the Co2CuSn4 (10-11) surface (R-3m) (7.0 Å thick) was studied in HSE06, where its theoretical VBM–CBM gap equals 0.0 eV. A substitutional Sn impurity at the In site (site 2 of 5) in In5AlAs4Sb2 (P3m1) (1 out of 15) was studied in r²SCAN, where its a equals 4.385 Å, its c equals 21.53 Å, its average distance from the impurity site to the 4 nearest atoms equals 2.691 Å and its relative variation of the volume per atom equals 0.585 %.